Q: What does r²SCAN+rVV10 give for a Si atom (bonded to 3 O and C, and to O of the surface) of intact adsorbed Si(nPr)(OMe)3 on dehydrated a-SiO2 surface carrying free OH groups (1.4 per nm²) alongside strained, exposed Si atoms (surface coverage 0.69 nm⁻²) (remark: one small patch, and a learned potential made the glass; the surface is metastable, as it has a lower form)?
A: The shortest bond length Si-O is 1.63 Å, the longest bond length Si-O is 1.92 Å, the bond length Si-C is 1.85 Å, the bond length Si-O (to the surface) is 1.70 Å and the height above the adsorbate-free surface's top heavy atom is 1.0 Å.